Relaxed structures from a DFT study of interstitial Na at the threading screw (c-type) dislocation in AlN (P63mc)

They can include metastable forms and reference structures, such as a clean host or a free molecule. Learned potentials proposed many of the starting structures, and made any amorphous part.

The defect in the dipole's cell (Al336N336Na, charge +1), relaxed in r2SCAN:
673
Lattice="17.0646 -18.8737 2.4891 20.2065 18.8737 -2.4891 0 0 9.9566" pbc="T T T"
N 17.372 11.681 -1.352
N 26.641 11.679 -1.404
N 15.831 14.349 -1.385
N 20.451 11.703 -1.214
N 23.546 11.701 -1.232
N 18.895 14.421 -1.138
N 21.998 14.412 -1.068
Al 14.229 9.885 -1.033
Al 15.792 12.552 -0.863
Al 15.797 7.221 -0.822
Al 17.347 9.888 -0.775
Al 26.67 9.881 -0.848
N 20.441 17.122 -0.841
Al 25.104 7.205 -0.7
Al 20.445 9.899 -0.65
Al 23.553 9.899 -0.674
Al 25.115 12.583 -0.671
Al 18.893 7.195 -0.635
Al 21.996 7.202 -0.591
Al 18.891 12.598 -0.646
Al 22.001 12.595 -0.582
Al 17.327 15.298 -0.577
Al 17.34 4.505 -0.54
Al 23.549 4.51 -0.451
Al 20.441 4.503 -0.432
Al 20.446 15.291 -0.424
N 31.145 1.735 -0.17
Al 18.893 1.81 -0.203
Al 21.996 1.81 -0.171
Al 25.112 1.815 -0.215
Al 28.154 1.982 -0.059
N 4.921 4.518 -0.12
Al 17.314 -0.88 0.116
Al 20.435 -0.881 0.115
Al 1.81 0.893 0.06
Al 4.902 0.889 0.074
Al 32.826 0.891 0.15
Al 35.974 0.891 0.087
N 7.983 4.622 0.089
Al 14.118 -0.923 0.212
Al 23.554 -0.876 0.174
Al 7.94 0.93 0.243
N 9.334 2.079 0.169
N 32.806 4.483 0.191
Al 26.677 -0.881 0.322
N 29.904 0.934 0.386
N 9.599 7.214 0.399
Al 15.768 -3.579 0.509
Al 6.458 3.601 0.47
N 11.154 9.897 0.539
N 11.065 -4.504 0.609
N 29.787 -4.513 0.646
Al 25.09 -3.569 0.57
N 11.158 4.508 0.587
Al 11.06 1.497 0.673
Al 12.665 -3.53 0.834
N 29.662 4.436 0.75
Al 7.981 6.354 0.803
N 12.707 7.205 0.757
Al 26.628 -6.292 0.901
Al 28.174 -3.614 0.936
Al 29.832 -1.098 0.89
Al 31.31 3.534 0.912
Al 9.448 3.774 0.878
N 28.186 7.18 0.933
N 14.257 9.895 0.867
N 31.461 -1.911 1.002
N 12.869 1.961 1.043
N 15.808 12.597 1.031
N 7.974 -4.489 1.06
N 14.277 4.553 1.103
N 15.813 7.209 1.078
N 17.359 9.9 1.123
N 26.633 9.874 1.053
Al 11.13 -6.286 1.191
N 9.557 -1.74 1.22
N 26.577 4.529 1.23
Al 11.116 6.305 1.165
N 25.063 7.207 1.195
N 23.533 9.907 1.226
N 25.089 12.598 1.232
Al 9.573 -8.994 1.342
Al 29.735 -6.306 1.255
N 4.896 -4.473 1.342
Al 29.776 6.26 1.323
N 18.895 7.186 1.265
N 21.983 7.194 1.31
Al 12.67 8.996 1.311
N 20.443 9.905 1.25
N 18.899 12.62 1.254
N 21.992 12.612 1.318
N 17.346 15.338 1.319
N 17.339 4.474 1.359
N 23.52 4.488 1.449
Al 14.226 11.682 1.447
Al 31.302 -3.669 1.541
Al 9.562 -3.62 1.514
N 6.426 -1.774 1.52
N 34.389 -1.713 1.532
N 20.43 4.478 1.469
Al 28.223 8.982 1.5
N 20.446 15.316 1.474
Al 8.015 -6.3 1.562
N 3.345 -1.763 1.648
N 15.762 1.747 1.595
Al 12.699 3.68 1.562
Al 14.232 6.343 1.577
Al 15.786 9.003 1.614
N 18.867 1.77 1.698
N 21.954 1.775 1.729
N 24.985 1.774 1.681
N 27.852 1.886 1.749
Al 26.632 6.342 1.71
Al 25.093 9.003 1.75
Al 17.341 11.687 1.725
Al 26.65 11.655 1.679
Al 15.783 14.376 1.683
Al 17.329 6.297 1.823
Al 18.889 8.992 1.802
Al 23.547 11.696 1.847
Al 6.465 -3.607 1.913
Al 15.765 3.606 1.927
Al 28.112 3.743 1.858
Al 20.434 6.299 1.938
Al 23.536 6.31 1.91
Al 21.991 9.001 1.851
Al 20.44 11.698 1.862
Al 18.88 14.399 1.939
N 17.304 -0.93 2.011
N 20.432 -0.922 2.016
N 1.804 0.934 1.959
N 4.904 0.934 1.979
N 35.955 0.949 1.978
Al 21.995 14.389 2.009
Al 3.353 -3.594 2.061
N 14.094 -0.977 2.132
N 23.551 -0.925 2.078
N 7.945 0.941 2.106
N 32.739 1.049 2.064
Al 18.871 3.602 2.101
Al 21.972 3.607 2.139
Al 25.068 3.618 2.058
Al 7.884 -0.886 2.216
N 26.659 -0.941 2.212
Al 32.84 -0.855 2.183
Al 10.675 -0.726 2.199
Al 14.127 0.946 2.2
Al 20.444 17.079 2.241
N 18.876 -14.363 2.313
N 18.875 -3.608 2.28
N 21.994 -3.606 2.306
Al 1.798 -0.9 2.346
Al 4.893 -0.906 2.321
Al 35.958 -0.892 2.324
Al 29.289 0.842 2.263
N 15.75 -14.361 2.399
N 15.752 -3.618 2.404
Al 17.304 0.91 2.357
Al 20.407 0.911 2.408
Al 23.473 0.915 2.433
Al 26.425 0.892 2.449
N 10.97 0.99 2.43
N 6.476 3.626 2.376
N 17.32 -11.677 2.507
N 20.433 -11.667 2.479
N 18.878 -8.98 2.524
N 17.32 -6.296 2.504
N 20.434 -6.286 2.454
N 25.105 -3.607 2.467
N 23.529 -11.634 2.601
N 15.765 -9 2.638
N 21.987 -8.965 2.558
N 23.551 -6.287 2.555
N 14.194 -11.682 2.691
N 25.106 -8.977 2.738
N 14.206 -6.341 2.702
N 12.637 -3.684 2.739
Al 15.74 -1.768 2.744
Al 18.869 -1.78 2.69
Al 21.982 -1.782 2.721
N 29.69 -0.928 2.707
Al 3.361 1.791 2.653
Al 34.42 1.81 2.719
N 9.553 3.697 2.736
N 8.025 6.33 2.703
Al 17.328 -15.28 2.848
Al 20.429 -15.286 2.838
N 26.661 -6.296 2.797
N 28.206 -3.615 2.828
Al 25.095 -1.782 2.849
Al 6.438 1.789 2.763
N 31.307 3.72 2.789
N 12.637 -8.999 2.898
Al 20.43 -4.472 2.935
Al 14.222 -15.278 3.011
Al 18.884 -12.585 3.023
N 11.065 -11.699 3.021
Al 17.328 -4.476 2.983
Al 23.533 -4.474 3.031
Al 9.492 1.85 3.037
Al 4.915 4.493 2.955
Al 15.782 -12.584 3.126
Al 21.977 -12.577 3.072
Al 17.338 -9.889 3.146
Al 20.432 -9.877 3.109
Al 18.884 -7.177 3.081
Al 21.979 -7.168 3.111
N 11.082 -6.306 3.092
N 11.157 6.278 3.066
Al 23.519 -9.859 3.224
N 9.532 -8.996 3.24
Al 15.791 -7.202 3.203
N 29.774 -6.284 3.152
Al 14.241 -4.539 3.188
Al 28.2 -1.798 3.234
Al 7.979 4.525 3.221
Al 32.916 4.56 3.249
N 29.74 6.298 3.224
N 12.706 8.97 3.212
Al 14.23 -9.889 3.331
Al 25.078 -7.181 3.285
Al 26.622 -4.492 3.283
Al 12.726 -1.96 3.325
N 14.266 11.658 3.345
Al 12.671 -12.59 3.383
N 9.422 -3.727 3.384
N 31.321 -3.556 3.419
Al 31.413 2.002 3.352
N 28.191 8.986 3.401
Al 26.632 -9.873 3.473
Al 12.677 -7.204 3.489
N 7.956 -6.332 3.463
N 12.668 3.521 3.46
N 14.248 6.271 3.472
Al 9.564 7.193 3.47
N 15.81 8.971 3.513
Al 11.121 -9.903 3.642
Al 28.183 -7.187 3.582
N 26.594 6.351 3.61
N 25.073 9.007 3.65
Al 11.118 9.878 3.62
N 17.376 11.664 3.622
N 26.632 11.671 3.58
N 15.855 14.323 3.573
Al 11.099 -4.514 3.674
Al 29.726 -4.502 3.724
N 28.081 3.81 3.687
Al 11.072 4.496 3.685
N 17.348 6.267 3.722
N 18.908 8.974 3.701
N 23.542 11.708 3.748
N 6.426 -3.575 3.823
N 10.963 -1.376 3.8
N 15.784 3.562 3.817
N 20.442 6.276 3.838
N 23.528 6.29 3.812
Al 12.66 7.186 3.848
N 21.992 8.993 3.752
N 20.451 11.7 3.764
N 18.901 14.411 3.842
Al 9.566 -7.21 3.852
N 29.66 1.485 3.853
Al 29.783 4.536 3.855
Al 14.225 9.869 3.946
N 22 14.415 3.912
N 3.337 -3.567 3.961
N 18.883 3.574 3.999
N 21.978 3.577 4.039
N 25.07 3.593 3.965
Al 28.218 7.205 4.002
Al 31.224 -1.795 4.131
N 7.905 -0.867 4.064
N 32.835 -0.794 4.062
N 14.12 0.865 4.115
Al 26.66 9.882 4.135
Al 15.799 12.536 4.101
N 20.451 17.118 4.141
Al 7.965 -4.593 4.175
Al 9.286 -2.056 4.204
N 1.795 -0.87 4.246
N 4.882 -0.873 4.221
N 35.959 -0.859 4.219
N 17.305 0.877 4.25
Al 14.193 4.485 4.157
Al 15.773 7.186 4.156
Al 17.341 9.873 4.201
N 20.421 0.883 4.306
N 23.511 0.885 4.333
N 26.546 0.874 4.302
Al 12.448 1.763 4.27
Al 18.88 7.189 4.342
Al 25.078 7.238 4.285
Al 20.439 9.897 4.327
Al 23.543 9.91 4.307
Al 18.891 12.59 4.33
Al 25.113 12.588 4.308
Al 4.897 -4.498 4.42
Al 27.975 2.053 4.372
Al 17.308 4.493 4.436
Al 26.584 4.629 4.365
Al 21.983 7.206 4.388
Al 21.998 12.598 4.397
Al 17.329 15.283 4.398
Al 20.422 4.503 4.546
Al 23.522 4.518 4.522
N 15.806 -1.823 4.64
N 18.897 -1.806 4.589
N 22.014 -1.804 4.621
Al 34.366 -1.78 4.616
N 3.398 1.82 4.552
Al 15.7 1.802 4.614
N 34.525 1.872 4.596
Al 20.447 15.289 4.554
N 20.433 -15.253 4.738
N 17.321 -15.244 4.746
Al 3.346 -1.802 4.734
Al 6.432 -1.806 4.657
N 6.528 1.814 4.664
N 20.448 -4.489 4.836
N 25.163 -1.802 4.753
Al 18.852 1.809 4.769
Al 21.959 1.816 4.817
Al 25.039 1.835 4.802
N 14.207 -15.217 4.898
N 18.885 -12.565 4.922
N 17.335 -4.501 4.882
N 23.57 -4.489 4.933
N 9.711 1.857 4.895
N 4.95 4.508 4.858
N 15.771 -12.555 5.024
N 21.992 -12.561 4.973
N 17.335 -9.883 5.045
N 20.442 -9.872 5.01
N 18.889 -7.184 4.981
N 22 -7.176 5.012
Al 1.844 0.895 5.038
Al 36.043 0.906 5.049
Al 17.328 -17.074 5.141
N 23.546 -9.866 5.123
N 15.791 -7.22 5.101
N 14.267 -4.613 5.084
N 28.357 -1.807 5.15
Al 17.346 -0.881 5.084
Al 20.443 -0.881 5.093
Al 23.558 -0.88 5.149
Al 4.947 0.885 5.064
N 31.689 2.165 5.148
N 8.065 4.519 5.111
N 32.942 4.658 5.143
N 14.214 -9.868 5.228
N 25.111 -7.192 5.184
N 26.683 -4.511 5.181
N 12.911 -2.075 5.159
Al 14.303 -0.926 5.237
Al 8.137 0.924 5.171
Al 33.052 0.985 5.215
N 12.66 -12.522 5.27
Al 26.706 -0.872 5.329
Al 18.886 -14.382 5.391
N 26.664 -9.887 5.372
N 12.649 -7.204 5.39
Al 18.89 -3.574 5.36
Al 21.993 -3.573 5.386
N 9.612 7.197 5.368
Al 15.791 -14.374 5.481
N 11.091 -9.887 5.542
N 28.221 -7.21 5.482
Al 20.438 -6.269 5.533
Al 15.792 -3.593 5.47
Al 25.102 -3.574 5.548
Al 6.485 3.584 5.465
N 11.154 9.878 5.518
Al 17.344 -11.683 5.586
Al 20.435 -11.677 5.557
Al 18.89 -8.976 5.601
Al 21.981 -8.967 5.638
Al 17.343 -6.28 5.578
Al 23.539 -6.272 5.633
N 29.794 -4.552 5.617
N 11.086 -4.503 5.574
Al 30.027 1.416 5.625
N 11.181 4.501 5.578
Al 23.518 -11.663 5.689
Al 15.801 -8.994 5.717
Al 11.18 -1.501 5.655
N 29.782 4.515 5.743
N 12.705 7.188 5.744
Al 14.246 -11.66 5.766
Al 25.081 -8.982 5.816
N 9.536 -7.202 5.753
Al 14.268 -6.345 5.795
Al 9.584 3.527 5.8
Al 8.021 6.296 5.774
N 14.26 9.872 5.845
Al 26.633 -6.296 5.875
Al 12.797 -3.771 5.869
Al 28.197 -3.621 5.895
Al 31.497 3.797 5.944
N 28.195 7.197 5.906
Al 12.681 -8.99 5.975
N 9.37 -1.96 6.017
N 31.394 -1.969 6.005
N 14.266 4.483 6.039
N 26.645 9.897 6.035
N 15.83 12.543 6.003
Al 11.132 -11.671 6.102
N 7.962 -4.551 6.08
N 15.809 7.184 6.051
N 17.364 9.877 6.1
Al 11.128 -6.3 6.156
Al 29.733 -6.327 6.236
N 12.681 1.734 6.209
N 28.219 1.852 6.247
Al 11.114 6.282 6.156
N 18.9 7.18 6.243
N 25.086 7.204 6.186
N 20.448 9.901 6.229
N 23.542 9.908 6.207
N 18.905 12.608 6.233
N 25.101 12.609 6.208
Al 9.575 -8.99 6.318
N 4.895 -4.466 6.321
N 17.342 4.476 6.338
N 26.635 4.52 6.26
Al 29.792 6.305 6.305
N 21.991 7.193 6.289
Al 12.672 8.98 6.291
N 22 12.612 6.297
N 17.351 15.312 6.311
N 20.442 4.477 6.447
N 23.538 4.486 6.423
Al 14.234 11.653 6.424
Al 9.54 -3.678 6.542
Al 31.32 -3.724 6.469
N 34.39 -1.753 6.508
Al 29.814 -1.217 6.495
N 15.814 1.775 6.518
Al 12.679 3.615 6.494
Al 14.228 6.296 6.531
Al 28.229 8.996 6.477
N 20.455 15.315 6.454
Al 8.009 -6.338 6.565
N 3.362 -1.76 6.635
N 6.475 -1.744 6.553
Al 15.787 8.982 6.589
N 18.892 1.774 6.67
N 21.994 1.778 6.715
N 25.098 1.794 6.695
Al 28.229 3.627 6.699
Al 26.667 6.337 6.708
Al 25.107 9.009 6.73
Al 17.357 11.658 6.705
Al 26.673 11.689 6.657
Al 15.83 14.283 6.677
Al 17.333 6.294 6.802
Al 18.896 8.984 6.781
Al 21.998 9.001 6.83
Al 20.449 11.694 6.841
Al 23.559 11.7 6.825
Al 6.471 -3.6 6.893
N 1.85 0.934 6.938
N 36.059 0.95 6.947
Al 15.774 3.609 6.905
Al 20.441 6.297 6.917
Al 23.547 6.311 6.888
Al 18.896 14.387 6.918
N 17.368 -17.04 7.034
Al 3.357 -3.59 7.044
N 17.346 -0.928 6.99
N 20.451 -0.919 6.995
N 23.565 -0.92 7.046
N 30.566 0.38 6.956
N 4.956 0.936 6.958
Al 25.099 3.639 7.046
Al 22.008 14.391 6.987
N 14.298 -0.942 7.103
Al 32.784 -0.87 7.069
N 33.14 0.948 7.052
N 8.159 0.98 7.092
Al 18.882 3.604 7.076
Al 21.99 3.61 7.122
Al 8.109 -0.942 7.163
N 26.69 -0.894 7.224
Al 11.577 0.71 7.189
Al 14.361 0.885 7.212
Al 20.457 17.083 7.212
N 18.9 -14.36 7.291
N 18.888 -3.606 7.261
N 22.001 -3.602 7.286
Al 1.81 -0.899 7.324
Al 4.93 -0.903 7.305
Al 35.953 -0.89 7.279
Al 17.347 0.913 7.332
Al 26.68 1.007 7.327
N 15.795 -14.34 7.378
N 20.441 -6.288 7.433
N 15.775 -3.619 7.376
N 25.118 -3.6 7.448
N 11.267 -1.006 7.42
Al 20.437 0.914 7.384
Al 23.542 0.918 7.404
N 6.501 3.624 7.361
N 17.338 -11.668 7.486
N 20.448 -11.67 7.458
N 18.887 -8.979 7.502
N 21.996 -8.975 7.538
N 17.33 -6.295 7.479
N 23.554 -6.288 7.534
N 23.553 -11.668 7.585
N 15.78 -8.981 7.617
Al 3.397 1.792 7.629
N 14.235 -11.625 7.666
N 25.105 -8.995 7.715
N 14.224 -6.323 7.695
N 12.693 -3.698 7.729
Al 18.893 -1.778 7.673
Al 21.998 -1.774 7.698
Al 6.515 1.774 7.699
Al 34.564 1.81 7.74
N 9.613 3.683 7.706
N 8.04 6.343 7.666
Al 17.355 -15.277 7.828
Al 20.451 -15.286 7.816
N 26.646 -6.337 7.772
N 28.191 -3.773 7.795
Al 15.81 -1.784 7.765
Al 25.108 -1.754 7.812
Al 31.536 1.674 7.824
N 31.362 3.567 7.8
N 12.647 -8.978 7.877
Al 20.439 -4.473 7.914
Al 4.929 4.489 7.938
Al 14.266 -15.249 7.973
Al 18.896 -12.583 8.002
N 11.093 -11.657 8.007
Al 17.341 -4.479 7.958
Al 23.537 -4.471 8.006
Al 12.752 -1.853 8.034
Al 15.799 -12.566 8.1
Al 21.989 -12.588 8.055
Al 17.346 -9.882 8.126
Al 20.438 -9.88 8.088
Al 18.89 -7.177 8.06
Al 21.984 -7.173 8.089
N 11.086 -6.278 8.057
N 29.781 -6.328 8.136
N 11.162 6.304 8.057
Al 23.528 -9.883 8.202
N 9.538 -8.972 8.22
Al 15.803 -7.191 8.191
Al 14.27 -4.52 8.216
Al 28.173 -1.996 8.172
Al 8.009 4.542 8.151
N 29.742 6.233 8.209
N 12.709 8.989 8.19
Al 14.247 -9.857 8.313
Al 25.069 -7.204 8.264
Al 26.592 -4.55 8.268
Na 29.012 0.436 8.328
Al 9.524 1.961 8.294
Al 32.923 4.483 8.255
N 14.265 11.674 8.323
Al 12.726 -12.503 8.374
N 31.379 -3.705 8.375
N 9.573 -3.525 8.44
N 12.822 3.724 8.363
N 14.289 6.329 8.432
N 28.197 8.966 8.379
Al 26.632 -9.892 8.451
Al 12.682 -7.186 8.463
N 7.995 -6.272 8.46
Al 9.567 7.203 8.454
N 15.82 8.995 8.489
Al 11.128 -9.874 8.624
Al 28.178 -7.209 8.562
N 28.186 3.477 8.629
Al 11.146 4.515 8.645
N 26.643 6.281 8.6
N 25.09 8.988 8.627
Al 11.119 9.889 8.597
Al 29.734 -4.558 8.707
Al 11.17 -4.496 8.672
N 17.361 6.279 8.704
N 18.911 8.98 8.681
N 21.998 8.99 8.73
Al 9.582 -7.186 8.843
N 6.456 -3.559 8.784
N 11.284 1.37 8.781
N 15.817 3.576 8.814
Al 29.809 4.435 8.794
N 20.452 6.277 8.816
N 23.542 6.279 8.786
Al 12.677 7.207 8.814
N 3.353 -3.565 8.942
N 25.092 3.576 8.938
N 32.895 -0.852 8.976
N 18.905 3.575 8.975
N 21.998 3.577 9.02
Al 28.236 7.182 8.992
Al 8.043 -4.485 9.134
N 8.116 -0.862 9.078
N 14.343 0.867 9.058
Al 31.584 -2.07 9.16
Al 9.779 -1.764 9.237
N 1.81 -0.87 9.223
N 4.932 -0.871 9.198
N 35.974 -0.855 9.184
N 17.365 0.878 9.231
Al 12.959 2.055 9.188
Al 14.276 4.594 9.156
N 20.452 0.882 9.281
N 23.561 0.878 9.294
N 26.756 0.92 9.278
Al 26.671 4.515 9.292
Al 4.925 -4.485 9.396
N 3.358 1.821 9.528
Al 6.533 -1.798 9.573
N 18.877 -1.804 9.573
N 22.01 -1.8 9.601
Al 34.416 -1.784 9.575
N 6.444 1.83 9.594
N 34.381 1.827 9.643
N 20.451 -15.251 9.716
N 17.345 -15.243 9.73
Al 3.376 -1.798 9.703
N 15.732 -1.808 9.667
N 25.147 -1.793 9.715
Al 15.81 1.809 9.656
N 20.44 -4.487 9.815
N 14.246 -15.231 9.878
N 18.888 -12.561 9.902
N 17.312 -4.494 9.861
N 23.565 -4.486 9.908
N 12.548 -1.857 9.892
N 15.774 -12.551 10.001
N 21.998 -12.564 9.955
N 17.328 -9.874 10.025
N 20.44 -9.87 9.989
N 18.88 -7.179 9.961
N 21.996 -7.173 9.989
Al 17.379 -17.076 10.124
N 23.546 -9.863 10.1
N 15.765 -7.194 10.088
N 14.189 -4.516 10.106
N 28.283 -1.844 10.05
N 14.205 -9.876 10.213
N 25.107 -7.191 10.165
N 26.669 -4.511 10.168
N 12.659 -12.574 10.275
Al 18.877 -3.573 10.338
Al 18.9 -14.379 10.37
N 26.664 -9.88 10.351
N 12.633 -7.201 10.361
Al 21.987 -3.571 10.364
Al 15.806 -14.366 10.453
Al 20.438 -11.676 10.535
N 11.087 -9.905 10.524
N 28.219 -7.197 10.461
Al 20.432 -6.267 10.511
Al 17.343 -11.677 10.564
Al 18.886 -8.972 10.58
Al 21.98 -8.965 10.615
Al 17.331 -6.274 10.561
Al 23.535 -6.269 10.611
Al 23.525 -11.661 10.659
Al 15.787 -8.983 10.698
N 9.539 -7.2 10.74
Al 14.242 -11.677 10.752
Al 25.08 -8.979 10.795
Al 14.226 -6.295 10.768
Al 12.674 -8.99 10.955
Al 11.126 -11.701 11.081
N 17.312 -17.05 12.026
